Simulation summary

| crystal | space group | system | functional | result |
|---|---|---|---|---|
| B2NAs | P-4m2 | +1.5% uniaxial strain along [110] | revPBE | energy relative to the unstrained structure 2.218 meV per atom; uniaxial stress (+ tensile, − compressive) 4.948 GPa |
| rhombohedral GaScN2 | R-3m | (0001)-plane biaxial strain: +1% | PBE | energy relative to the unstrained structure 3.123 meV per atom; mean in-plane stress σ_∥ (positive = tensile) 4.622 GPa |
| tetragonal AlGaN2 | P4/mmm | uniaxially strained by -1% along [001] | optB88-vdW | energy relative to the unstrained structure 0.766 meV per atom; uniaxial stress (+ tensile, − compressive) -2.660 GPa |
| hexagonal AuLaGe | P63mc | +1.5% (0001) biaxial strain, out-of-plane dimension fixed | LDA | energy relative to the unstrained structure 7.764 meV per atom; mean in-plane stress σ_∥ (positive = tensile) 3.614 GPa |
| zinc-blende ZnS | F-43m | (001)-plane biaxial strain: -3% | PET-OMat-S (machine-learned potential) | energy relative to the unstrained structure 10.96 meV per atom; mean in-plane stress σ_∥ (positive = tensile) -2.973 GPa |
| rock-salt CaS | Fm-3m | -1.6% biaxial strain in the (111) plane | PBEsol | energy relative to the unstrained structure 4.354 meV per atom; mean in-plane stress σ_∥ (positive = tensile) -1.977 GPa |
| Ag | - | (001)-plane biaxial strain: +1.5% | EAM (force field) | energy relative to the unstrained structure 1.631 meV per atom; mean in-plane stress σ_∥ (positive = tensile) 0.959 GPa |
| CsCl-type AlRu | - | uniaxially strained by -1.6% along [110] | SevenNet-l3i5 (machine-learned potential) | energy relative to the unstrained structure 1.773 meV per atom; uniaxial stress (+ tensile, − compressive) -2.633 GPa |
| tetragonal Zn2STe | P-4m2 | (001)-plane biaxial strain: +3% | MACE-MPA-0 (machine-learned potential) | energy relative to the unstrained structure 8.459 meV per atom; mean in-plane stress σ_∥ (positive = tensile) 1.733 GPa |
| rhombohedral HfSiC2 | R3m | uniaxially strained by -1% along [0001] | optB88-vdW | energy relative to the unstrained structure 1.332 meV per atom; uniaxial stress (+ tensile, − compressive) -3.239 GPa |
| cubic Li3Sb | Fm-3m | uniaxially strained by +1% along [111] | revTPSS | energy relative to the unstrained structure -0.209 meV per atom; uniaxial stress (+ tensile, − compressive) 1.057 GPa |
| trigonal Al2ScN3 | P3m1 | uniaxially strained by +2% along [0001] | MACE-MPA-0 (machine-learned potential) | energy relative to the unstrained structure 3.593 meV per atom; uniaxial stress (+ tensile, − compressive) 4.818 GPa |